First-principles data

Ag2MnSiO4 (P-3m1), (0001) in-plane biaxial strain of +1.5% | PBE+D3(BJ) | calculated bandgap energy: 0.00 eV